First-principles data

The reaction Hf(tfac)* + Htfac(g) → Hf(tfac)2* + H* (on O) (tfac = trifluoroacetylacetonate) at a top Hf atom (originally bonded to 5 O) on bare a-HfO2 (1.19 nm² cell) was studied in ωB97M-V//r2SCAN+rVV10 (remark: not checked against measurements; a state may be metastable; crowded by its periodic images; one patch of a glass that a learned potential made), where its reaction energy for uptake of the ligand equals -2.11 eV.
A Zr monovacancy (V_Zr) in monoclinic ZrO2 (net spin 0 μB at charge -2 and 1 μB at charge -3, in a metastable form at charge -3) was studied in HSE06 hybrid DFT (remark: one charge is never the lowest (negative U); from an extrapolated curve; such values missed their lab check), where its energy released on relaxing charge state -2 from the equilibrium geometry of charge state -3 to its own equals 3.17 eV and its energy released on relaxing charge state -3 from the equilibrium geometry of charge state -2 to its own equals 4.25 eV.
Reacted MoF6 (split into F4Mo (on W) and 2 × F (on W)) on bare W(110) (coverage 0.88 per nm²) was studied in r2SCAN on r2SCAN+rVV10 geometries (remark: other products may be lower), where its Φ (with adsorbate) equals 5.16 eV.
Within RPBE ΔSCF on r2SCAN+rVV10 geometries, a C atom (bonded to 2 H, N and C; one of 2 alike) of intact adsorbed trimethyl(pyrrolidino)silane on clean TiN(100) slab (coverage 0.86 per nm²) (remark: not checked against measurements; the hole is probably overscreened in this small cell) is found to have a core-level C 1s binding-energy shift (relative to C bonded to 2 H, N and C in gaseous SiMe3(NC4H8), after adding the adsorbate-free surface's work function) of -1.30 eV.
Within RPBE on r2SCAN+rVV10 geometries, a shorted capacitor of polar (Pca21) Hf0.5Zr0.5O2 (111) between Ru(0001) electrodes (6 cation planes thick, ordered alloy, hcp Ru strained to fit the film, abrupt single-domain model, polarization counted from cubic fluorite, with 1 O removed for each outermost cation at its top interface, polarized away from the top interface) (remark: not checked against measurements) is found to have an out-of-plane E-field in the film (negative if depolarizing) of 2.5 MV/cm.
zinc- and antimony-doped TiO2 anatase (1 Zn and 2 Sb in place of titanium in 8 formula units) (lowest arrangement found, stress-free, space group P2, the ideal anatase cell's axes a ≤ b, single domain at 0 K and fixed strain) was studied in DFT-LDA (remark: the same calculation in r2SCAN+rVV10 missed its lab check), where its mean zero-frequency dielectric permittivity ε(0) equals 24.7, its static κ along the a axis equals 27.6, its static permittivity εb equals 27.6 and its static permittivity εc equals 18.8.
gaseous WBr2⁺ (quartet, cation of: tungsten dibromide) was studied in ωB97X-D3(BJ), where its harmonic wavenumber of normal mode 1 of 3 in order of increasing frequency equals 46 cm⁻¹, its harmonic wavenumber of normal mode 2 of 3 in order of increasing frequency equals 300 cm⁻¹ and its harmonic wavenumber of normal mode 3 of 3 in order of increasing frequency equals 353 cm⁻¹.
the gas-phase ligand exchange Ni(CH2CHCH2)Cp + AlI3 → NiCpI + Al(CH2CHCH2)I2 was studied in ωB97M-V//ωB97X-D3(BJ) (remark: not checked against measurements; spin-contaminated), where its relative enthalpy ΔH of the singlet TS in step 1 of 2 at 298 K (separated reactants as zero) equals -27.7 kJ/mol.
Within r2SCAN meta-GGA, a Zn atom (bonded to 4 O; 3.80 Å from the defect) at interstitial H (charge -1; as a hydroxyl; nearest metals Zn at 2.4 Å, Zn at 2.4 Å, Ga at 2.5 Å, In at 2.9 Å and Ga at 2.9 Å) in low-density amorphous structure of InGaZnO4 at 5.53 grams per cubic centimetre (remark: not checked against measurements; a learned potential made the glass; metals trap two of the electrons, and in HSE06 such forms are almost never as stable as charge +1; includes a lasting rearrangement of the glass; without the cell's charged background, about 0.2 eV higher per unit of positive charge; with the core hole its sign may differ) is found to have a Zn 1s binding energy shift in the initial-state approximation, relative to the Zn mean in the pristine film of -0.42 eV and an initial-state Zn 1s core-level binding energy shift relative to the same atom in the defect-free structure of -0.10 eV.
Within RPBE//rev-vdW-DF2, the reaction SiHCl* → SiH* + Cl* on Rh(111) (remark: not checked against measurements) is found to have a ΔE of reaction with adsorbates at infinite separation of -0.31 eV.
SbF2(OH)4⁻ (aq) (octahedral, singlet) was studied in B3LYP-D4/C-PCM with no outer waters, where its length of the shortest Sb–F bond equals 1.981 Å, its largest antimony–fluorine bond distance equals 1.989 Å, its smallest Sb–O bond length to a hydroxido ligand equals 1.991 Å and its greatest antimony–oxygen distance to coordinated OH⁻ equals 2.000 Å.
Within GGA-PBEsol, zinc blende GaN with Si on 12.5% of the cation sites and compensating vacancies on 4.17% of the cation sites (stress-free, one quasi-random Ga40Si6N48 cell) (remark: not checked against measurements) is found to have a cell parameter a of 4.453 Å.
the reaction Hf(N(CH3)2)(NH3)* → Hf(N(CH3)2)(NH2)* + H* on Hf/N-terminated HfN(100) was studied in rev-vdW-DF2 (remark: this method puts whole depositions too far uphill; the program warned about an electronic state), where its ΔE of reaction with adsorbates at infinite separation equals -1.74 eV.
One H2 molecule in H-free amorphous silicon oxycarbide with 9 at.% C (Si42C10O64 model) (at one cell's bottleneck, in a ring of 7 Si and 7 O atoms, centred 2.3 Å from the nearest atom of the undisturbed glass, closest contact H to O 2.21 Å, at the transition state) was studied in r2SCAN+rVV10 (remark: the glass is a bond-switching model), where its molecular Bader charge equals 0.00 e, its bond length of the molecule equals 0.741 Å, its maximum displacement magnitude among the glass matrix atoms equals 0.13 Å and its glass-network distortion energy ΔE_dist equals 0.06 eV.
Within GGA-PBEsol, a 4-atom Ag cluster on Ti(0001) (lowest flat-lying form) (remark: the program warned about an electronic state; the slab's magnetism may be an artefact) is found to have a shortest Ag-Ag distance in the cluster of 2.85 Å, a nearest-neighbour distance to surface Ti of 2.63 Å, a cluster-projected net spin moment, Hirshfeld scheme of 0.0 μB and an adhesion energy of the cluster to the support, without cluster relaxation energy (positive = attractive) of 8.94 eV.
Within one-shot HSE06 on r2SCAN+rVV10 orbitals and geometries, an antipolar Pbca Hf0.5Zr0.5O2 (100) slab in vacuum (6 cation layers) (indexed on a 10.0 × 5.2 × 5.1 Å cell, Hf and Zr in alternate planes, with 1 × (O replaced by NH) on each face per 27 Å² cell) (remark: not checked against measurements) is found to have a γ_surf (mean of both faces, relative to the crystal and free NH3 and H2O at 0 K) of 2.52 J m-2, an E − E_ref (ref.: bulk monoclinic P21/c with isolated NH3 and H2O at 0 K) of 748.9 meV per cation, a bulk energy of the parent phase with respect to monoclinic P21/c bulk of 54.8 meV per cation and an E_sub per O replaced by NH (referenced to the clean slab, NH3 consumed, H2O formed, negative if favored) of 1.105 eV.
The reaction Si-O + H2 → Si-H + H-O of one molecule with one Si-O bond in bridged organosilica glass (SiCOH) with 25% CH2 and 75% O bridges (simulated as Si32C16O48H32) (at one 1.63 Å bond picked for a low transition state, with the attacked Si bonded to 3 O and 1 C, and the leaving O to 2 Si at an angle of 127° to the bond) was studied in rev-vdW-DF2 on r2SCAN+rVV10 geometries (remark: not checked against measurements; the glass is a bond-switching model), where its reactant complex energy with respect to the isolated molecule and the empty glass equals -0.06 eV.
the decomposition of surface-bound CFCOH to surface-bound CFCO and hydrogen adatom on Ru(0001) was studied in RPBE//rev-vdW-DF2, where its transition-state energy relative to the adsorbed reactant equals 1.26 eV and its apparent activation energy relative to the gas-phase reactant equals -2.30 eV.
the MoSi2(10-11) surface reaction MoOI* → MoI* + O* (hexagonal crystal structure, Si-terminated slab) was studied in rev-vdW-DF2, where its length of the breaking Mo-O bond in the transition state equals 2.74 Å, its transition-state imaginary-mode wavenumber with immobile slab atoms, sign dropped equals 134 cm⁻¹, its q_Bader(ads) at the TS equals -1.46 e and its ZPE difference between transition state and initial state equals -0.02 eV.
Sb incorporated on the Al sublattice (Sb_Al) in alpha-Al2O3 (space group R-3c) (charge -3, spin 1/2, about C1 symmetry, nucleus: Al with 6 O at 1.86 to 2.06 Å, 2.75 Å from the atom with the most spin) was studied in PBEsol on HSE06 geometries (remark: this charge is never the stable one), where its e²qQ/h of ²⁷Al equals 4.12 MHz and its spin-up minus spin-down electron count in the atom's Voronoi cell equals 0.090 electrons.
the asymmetric Σ75 CSL boundary (3 -4 0)/(2 -11 10) (52.2°) with Cl solute atoms in BCC Mo (lowest arrangement found, 2.69 solute atoms per nm²) was studied in RPBE (remark: not checked against measurements; the solute changed the boundary's structure), where its mean segregation energy per solute atom from the most favorable site in bulk Mo, negative if bound equals -2.85 eV.
Within optB88-vdW//rev-vdW-DF2, Al(CH3)3F(ads) → Al(CH3)3(ads) + F(ads) on Al-terminated Al3Ta(110) (remark: the same calculation in rev-vdW-DF2 missed its lab check; only an estimate, as no saddle converged) is found to have a transition-state energy relative to the adsorbed reactant of 0.68 eV.
HCl/β-Ga2O3(010) (reconstructed, initially bare, HCl coverage 2.9 nm⁻²) (1.37 nm² cell) was studied in r2SCAN+rVV10 (remark: from a provisional projection), where its average O-Ga back-bond ICOHP before surface modification (bonds that stay intact, surface O that receives 1 added H) equals -6.89 eV and its ⟨ICOHP⟩ of intact O–Ga backbonds, after modification, surface O with 1 added H equals -4.71 eV.
The complex formed by substitutional As and a C interstitial (As_Si–C_i) in Si (net spin 1 μB at charge 0 and 0 μB at charge -1) was studied in HSE06 hybrid DFT (remark: it has rearranged away from the named sites; such values missed their lab check), where its PL band width W(0 K) for electron capture by the 0 state equals 0.13 eV and its luminescence band width at 0 K for capture of a hole by the defect with charge -1 equals 0.13 eV.
Within LAK on r2SCAN geometries, a Ga atom (bonded to 5 O; 2.99 Å from the defect) at interstitial H (charge -1; as H on metal; nearest metals Zn at 1.6 Å, Ga at 2.2 Å, Ga at 2.4 Å, Ga at 2.9 Å and Ga at 3.0 Å) in amorphous Ga-Zn oxide (Ga:Zn = 1:1) (remark: such values missed their lab check; a learned potential made the glass; usually not the lowest form at this charge; the sign means little, as η is near 1) is found to have a ⁷¹Ga NMR quadrupolar coupling parameter C_Q of -18.2 MHz.
Within B2GP-PLYP-D3(BJ)//ωB97X-D3(BJ), the removal of one chlorine atom from an isolated SiCl3(OSiH3) molecule to leave SiCl2(OSiH3) (remark: not checked against measurements) is found to have a bond dissociation energy at 0 K of 4.74 eV.
Within r2SCAN meta-GGA, a substitutional nitrogen impurity (N_O) in an amorphous oxide of Ga and Zn in the atomic ratio 1:5 (at an O site originally bonded to Ga at 1.80 Å, Ga at 1.82 Å, Zn at 1.96 Å) (remark: a learned potential made the glass; not checked against measurements, and a related check on crystals missed; one site in one model) is found to have a reaction energy ΔE for V_O (charge 0) + ½N2 → filled site (charge -1) with EF at the conduction band minimum (negative if favourable) of 0.46 eV and a reaction energy ΔE for V_O (charge +2) + ½N2 → filled site (charge -1) with EF at the conduction band minimum (negative if favourable) of -0.53 eV.
the gas-phase oxidative addition NbCp(CO)3 + H2 → NbH2Cp(CO)3 was studied in ωB97X-D3(BJ), where its entropy of reaction at 298 K and 1 bar equals -120.8 J/(mol K) and its ZPE correction to ΔH_rxn equals 11.2 kJ/mol.
the reaction SiI3N(C(CH3)(NCH3))(CH3)* → SiI2N(C(CH3)(NCH3))(CH3)* + I* on Co/Si-terminated CoSi(100) was studied in optB88-vdW//rev-vdW-DF2 (remark: not checked against measurements; a lower, chelated state may have been missed), where its ΔE of reaction with adsorbates at infinite separation equals -1.69 eV.
Within r2SCAN-D4/SMD//B3LYP-D4, the aqueous cleavage of the Si-H bond of Si(SiH3)3-H (a cluster model of silicon) by HF with H3O⁺ (3 further explicit waters, etchant at 1 mol/L, its parts already together, direct path with no adduct) (remark: this method missed its lab check) is found to have a Δ‡G at 25 °C (greatest increase from the reactants or any preceding local minimum) of 105.1 kJ/mol and a log10 of the Eyring rate constant per bond (s⁻¹) at 25 °C and 1 M preassociated etchant of -5.6.
The reaction [C8H20NSi]* + HfCl4 → Cl* + [C8H20NSi]HfCl3* at a full inhibitor layer of butyl(dimethylamino)dimethylsilane (bound by SiMe2(nBu)(NMe2) → SiC8H20N* + ½ H2; 1.3 per nm²) on clean (111) facet of Cu (1.48 nm² cell) was studied in r2SCAN+rVV10, where its reacting Hf-N distance at the transition state equals 2.19 Å, its reacting Hf-Cl distance at the transition state equals 3.45 Å and its reacting Cl-Cu distance at the transition state equals 2.39 Å.
Within r2SCAN+rVV10, the reaction BuPO3H2 → O2P(OH)Bu* + H* (by O-H scission; BuPO3H2 = butylphosphonic acid) on clean (0001) facet of Co (1.47 nm² cell) (remark: this method missed its lab check on barriers) is found to have a ΔE‡ (from the adsorbed state) of 0.32 eV and a ΔE‡ relative to the separated reactants of -1.43 eV.